Computed values

With r²SCAN, we obtain for O on N's site in a stack of amorphous HfO2 between TaN(001) electrodes (in the electrode's outer plane at interface 1, at a site bonded to 1 Hf + 5 Ta, 8.0×10¹³ per cm²) (remark: one site in one model; only its sign was checked against measurements) an electron injection barrier shift (positive = EWF increase) of -0.07 eV.

Calculations on interstitial H in a stack of amorphous HfO₂ between W(110) electrodes with 6.2 more O per nm² (3.8 Å inside the electrode from interface 1, 8.8×10¹³ per cm²) with r²SCAN (remark: one site in one model; only its sign was checked against measurements) yield an electron injection barrier shift (positive = EWF increase) of 0.00 eV.

Calculations on La_Hf in the TiN(001)–m-HfO₂(010)–TiN(001) capacitor stack with 3.7 surplus O per nm² (2.8 Å from the electrode's outer plane at interface 1, at a site bonded to 6 O, 9.4×10¹³ per cm²) with HSE06 (remark: one site in one model; only its sign was checked against measurements) yield an electron injection barrier shift (positive = EWF increase) of 0.32 eV.

With LAK, we obtain for H interstitial in an electrode/dielectric/electrode stack of (001)-oriented monoclinic HfO₂ between Ti₃AlC(001) (1.8 Å from the electrode's outer plane at interface 1, 7.5×10¹³ per cm²) (remark: one site in one model; only its sign was checked against measurements) an electron injection barrier shift (positive = EWF increase) of 0.03 eV.

With LAK, we obtain for an O vacancy in a stack of orthorhombic Hf0.5Zr0.5O2 between TiN(111) electrodes (1.1 Å from the electrode's outer plane at interface 1, at a site bonded to 3 Ti + 1 Zr, 6.3×10¹³ per cm²) (remark: one site in one model; the oxide holds a little charge at the Fermi level; only its sign was checked against measurements) an electron injection barrier shift (positive = EWF increase) of -0.02 eV.

With LAK, we obtain for La on Zr's site in a stack of orthorhombic Hf0.5Zr0.5O2 between W(001) electrodes with 6.0 more O per nm² (2.7 Å from the electrode's outer plane at interface 1, at a site bonded to 7 O, 7.5×10¹³ per cm²) (remark: one site in one model; includes a wider rearrangement of the stack; another form of the defect shifts it differently; only its sign was checked against measurements) an electron injection barrier shift (positive = EWF increase) of -0.19 eV.

Calculations on C-substituted O site in an a-Al₂O₃ layer stack contacted by TiN(001) electrodes (2.1 Å from the electrode's outer plane at interface 1, at a site bonded to 3 Al + 1 Ti, 8.6×10¹³ per cm²) with PBEsol (remark: one site in one model; includes a wider rearrangement of the stack; only its sign was checked against measurements) yield an electron injection barrier shift (positive = EWF increase) of 0.30 eV.

With LAK, we obtain for O on N's site in a stack of monoclinic ZrO2(010) between TiN(001) electrodes with 5.5 more O per nm² (4.3 Å inside the electrode from interface 1, at a site bonded to 6 Ti, 9.2×10¹³ per cm²) (remark: one site in one model; only its sign was checked against measurements) an electron injection barrier shift (positive = EWF increase) of -0.02 eV.